DFT results

crystal	space group	case	method	remark	result
amorphous Ga2O3 (a-Ga2O3)	-	O atom (neighbours Ga at 1.83 Å (which has 4 O), Ga at 1.90 Å (4 O), Ga at 2.06 Å (5 O); 2.39 Å from the defect) at an O vacancy holding one H (charge +1; as H on metal; the missing O was bonded to 4 Ga; nearest metals Ga at 1.8 Å, Ga at 2.1 Å, Ga at 2.2 Å, Ga at 2.3 Å and Ga at 3.4 Å)	LAK ΔSCF on r2SCAN geometries	not checked against measurements; a learned potential made the glass; without the cell's charged background, about 0.2 eV higher per unit of positive charge	ΔBE(O 1s) relative to the O mean in the defect-free film 0.38 eV
adsorbed oxygen atom on freestanding single-layer MoS2 (2H phase) under a biaxial tensile strain of 2%	-	-	DFT-HSE06	not checked against measurements	binding energy of the free neutral atom to the sheet (positive if bound) 3.10 eV
pair of neutral Rh and Tl atoms in vacuum	-	lowest state found, impact parameter b = 0, vs. E_cm	scalar-relativistic ωB97M-V	not checked against measurements	r_min(E = 300 eV) 0.998 Å; r_min(E = 1000 eV) 0.750 Å; r_min(E = 3000 eV) 0.551 Å
AsH3 adsorbed on α-cristobalite SiO2(101) with 2.4 × 10¹⁴ OSiMe3 and 2.4 × 10¹⁴ OH per cm²	-	associative (non-dissociative) adsorption at 0.61 nm⁻²	r2SCAN+rVV10	one of several forms of this termination	net Bader charge of the adsorbate 0.04 e; adsorbate-induced shift of the vacuum level -0.01 eV
Si	-	Al–Fe defect pair (Al(Si)–Fe(i)), charge +1, spin 2, about Cs symmetry, nucleus: Fe with 1 Al at 2.45 Å and 9 Si at 2.47 to 2.90 Å, part of the defect and with the most spin	DFT-HSE06	transition-metal guests' couplings missed their lab check; the orbital term is left out, and may be large	isotropic component of the ⁵⁷Fe A tensor -13.0 MHz; ⁵⁷Fe dipolar hyperfine parameter A_dip (A∥ = A_iso + 2A_dip) -3.36 MHz
Mo(CH3C(CH2)(CH3)N)* → Mo* + CH3C(CH2)(CH3)N* on the Si-terminated Mo5Si3(110) surface	-	-	RPBE//rev-vdW-DF2	-	activation energy from the adsorbed reactant 0.96 eV
substitutional chlorine impurity (Cl_O) in amorphous In-Ga-Zn-O of composition In:Ga:Zn = 1:4:1	-	O site with O–Ga bonds of 1.83, 1.92 and 2.15 Å before defect formation, ε_F at the CBM, μ = ½E(Cl2) and ½E(O2)	HSE06 (relaxed in HSE06)	a learned potential made the glass; not checked against measurements; one site in one model	energy of formation for charge state +1 2.32 eV
gas-phase reaction V(O)H3 → V(O)H2 + H	-	-	a collision-limit estimate on ωB97M(2)//PBE0-D3(BJ)	not checked against measurements	upper limit of log10 k∞ (k∞ in s⁻¹) at 200 °C -7.8; upper limit of log10 k∞ (k∞ in s⁻¹) at 300 °C -3.5; upper limit of log10 k∞ (k∞ in s⁻¹) at 400 °C -0.4
clean (0001) surface of ruthenium	-	reaction HfCp2Me2 → C12H15Hf* + H* (by C-H scission; HfCp2Me2 = bis(cyclopentadienyl)dimethylhafnium), cell footprint 1.01 nm², gas pressure set to 10 Pa	transition-state theory on optB88-vdW//r2SCAN+rVV10	r2SCAN+rVV10 missed its lab check on sticking probabilities; a lower path may exist; with estimated vibrations	log k (base 10, k in s⁻¹) for the surface reaction from the adsorbed state at 250 °C 7.7
InPtY	P-62m	r2SCAN lattice parameters and atomic positions	PBEsol + Boltzmann transport with a constant mean free path	the same calculation in r2SCAN missed its lab check; so anisotropic that a polycrystal's value can lie far from the mean	apparent Hall density at T = 295 K based on the magnitude of the average R_H 1.18 ×10²² cm⁻³; Hall mobility at 295 K normalized to a 1 nm mean free path 3.47 cm²/Vs
fluorine-on-oxygen substitutional defect in InGaZnO4 (amorphous, 270 K/ps cooling)	-	oxygen site, nearest neighbors in the defect-free cell: Ga 1.88 Å, In 2.08 Å, Zn 2.28 Å, In 2.36 Å	DD-PBE0	a learned potential made the glass; not checked against measurements; one site in one model	reaction energy ΔE for V_O (charge 0) + ½F2 → filled site (charge +1) with E_F at the conduction band minimum (negative if favourable) -3.47 eV; reaction energy ΔE for V_O (charge +2) + ½F2 → filled site (charge +1) with E_F at the conduction band minimum (negative if favourable) -4.80 eV
gas-phase dissociation mmp⁺ (rearranged) → CH3OCH2C(O)CH3⁺ + CH3	-	parent molecule: 1-methoxy-2-methyl-2-propoxyl radical	ωB97M-V//ωB97X-D3(BJ)	not checked against measurements	fragmentation energy at 0 K 3.72 eV
a-SiO2 with OH:Si = 1:6 (Si36O75H6 cell)	-	reaction Si-OH + NH3 → Si-NH2 + H2O of one molecule with one Si-OH bond, for cleavage of one typical Si–O bond of length 1.61 Å, Si center bound to 4 O, departing O bound to 1 H and 1 Si, Si–O–H angle 119°	rev-vdW-DF2 on r2SCAN+rVV10 geometries	not checked against measurements; the glass is a bond-switching model	insertion energy of the intact molecule from the gas phase to a site beside the bond in the empty glass -0.48 eV
bare RuAl(110)	-	Si atom (in Cl2Si; bonded to 2 Cl, and to 2 Ru of the surface) of reacted Si2Cl6 (split into Cl3Si2 (on Ru) and 3 × Cl (on Al and Ru)), coverage 1.00 per nm²	r2SCAN ΔSCF on r2SCAN+rVV10 geometries	its lab check passed, but had no case like this; other products may be lower	Si 2p3/2 core-level binding energy relative to E_F (calibrated against one experimental peak) 100.67 eV
SiCl3N(CH3)2 adsorbed on Si-terminated tetragonal MoSi2(112)	-	-	RPBE//rev-vdW-DF2	the same calculation in rev-vdW-DF2 missed its lab check	ΔE_ads (negative for stable adsorption) 0.36 eV; formation energy w.r.t. CH4(g), NH3(g), SiH4(g), HCl(g) and H2(g) 0.17 eV
beta-Si3N4	P63/m	Rh on Si's site, net spin 1 μB at charge -4 and 0 μB at charge -5	DFT-r2SCAN	an unsure charge correction; such values missed their lab check	ΔE_rel at q = -4, initial geometry q = -5 0.78 eV; Huang–Rhys factor S for relaxation in charge state -4 from the geometry of charge state -5 16; effective phonon energy at charge -4, -4/-5 configuration coordinate 38 meV; ΔE_rel at q = -5, initial geometry q = -4 0.83 eV; Huang–Rhys factor S for relaxation in charge state -5 from the geometry of charge state -4 16; effective phonon energy at charge -5, -4/-5 configuration coordinate 44 meV
6-layer stack of H-MoTe2 in AbA BcB AbA BcB AbA BcB stacking	-	stacking listed bottom to top, anions in uppercase	rev-vdW-DF2 with spin-orbit coupling	not checked against measurements	VBM energy at K with the top-side vacuum level set to zero -4.945 eV; share of the VBM partial charge density in layer 1 from the bottom 0.00 %; share of the VBM partial charge density in layer 2 from the bottom 22 %; share of the VBM partial charge density in layer 3 from the bottom 2 %; share of the VBM partial charge density in layer 4 from the bottom 45 %; share of the VBM partial charge density in layer 5 from the bottom 2 %
pair of neutral Sb and Tl atoms in vacuum	-	lowest electronic state found, unrestricted calculation	scalar-relativistic r2SCAN	-	difference between the numbers of majority- and minority-spin electrons at 0.4 Å 2; difference between the numbers of majority- and minority-spin electrons at 0.45 Å 2; difference between the numbers of majority- and minority-spin electrons at 0.6 Å 4; difference between the numbers of majority- and minority-spin electrons at 0.7 Å 2; difference between the numbers of majority- and minority-spin electrons at 0.8 Å 2; difference between the numbers of majority- and minority-spin electrons at 0.9 Å 2
in-plane V_Se–V_Se complex in freestanding single-layer 2H-WSe2	-	-	DFT-HSE06	such values missed their lab check	(−1/0) acceptor level above the valence band 1.54 eV; (−1/0) acceptor level below the conduction band 0.53 eV; vacuum-aligned ε(0/-1) -3.93 eV; (−2/−1) double acceptor level above the valence band 2.33 eV; (−2/−1) double acceptor level below the conduction band -0.25 eV; vacuum-aligned ε(-1/-2) -3.15 eV
gas-phase reaction RuCpEt(CO)2 + HF → RuCpF(CO)2 + C2H6	-	-	PBE0-D3(BJ)	not checked against measurements	ΔH_rxn at 298 K -6.5 kJ/mol; reaction entropy at a temperature of 298 K and a pressure of 1 bar 14 J/(mol K)
aqueous-phase reaction of HF with GeH(GeH3)2–OH (germanium cluster model) that breaks the Ge–O bond	-	3 extra explicit H2O, [etchant] = 1 M, direct, adduct-free alternative to the lowest pathway found	r2SCAN-D4/SMD//B3LYP-D4	this method missed its lab check	maximum Gibbs energy rise from the reactants or any minimum to a later transition state at 25 °C 57.3 kJ/mol
a-In–Ga–Zn–O with cation ratio In:Ga:Zn = 1:3:2	-	O atom (bonded to 1 In and 2 Ga; to 2 In and 2 Ga without the defect; 2.80 Å from the defect) at interstitial H (charge -1; as H on metal; nearest metals In at 1.7 Å, Zn at 1.9 Å, Ga at 2.3 Å, Ga at 2.9 Å and In at 3.3 Å)	HSE06 on r2SCAN geometries	such values missed their lab check; a learned potential made the glass; usually not the lowest form at this charge	oxygen-17 quadrupolar coupling C_Q 5.66 MHz
Si42C10O64 model of amorphous silicon oxycarbide containing 9 at.% carbon and no hydrogen	-	reaction Si-C + H2 → Si-H + H-C of one molecule with one Si-C bond, lowest value found among bonds of this type	rev-vdW-DF2 on r2SCAN+rVV10 geometries	the same calculation in r2SCAN+rVV10 missed its lab check on reaction energies; the glass is a bond-switching model	Δ_rE relative to the infinitely separated molecule and glass, negative if exoergic -1.04 eV
a-In–Ga–Zn–O with cation ratio In:Ga:Zn = 1:2:1	-	O atom (bonded to 2 Ga and 2 Zn at 1.81 to 2.33 Å), sample 1, generated by quenching, no defect introduced	DFT-r2SCAN	such values missed their lab check; a learned potential made the glass	oxygen-17 quadrupolar coupling C_Q 2.84 MHz; quadrupolar asymmetry 0.50